- underdense amorphous InGaZnO4 of density 5.24 g/cm³, O atom (bonded to 1 In and 2 Zn; 2.98 Å from the defect) at interstitial H (charge -1; as H on metal; nearest metals Zn at 1.6 Å, Zn at 2.6 Å, Ga at 2.7 Å, Zn at 3.1 Å and In at 3.1 Å): r2SCAN (remark: not checked against measurements; a learned potential made the glass; usually not the lowest form at this charge; without the cell's charged background, about 0.2 eV higher per unit of positive charge; with the core hole its sign may differ) initial-state O 1s core-level binding energy shift relative to the O average in the defect-free film -0.96 eV, initial-state O 1s core-level shift (CLS) from the same atom's binding energy in the pristine structure -0.21 eV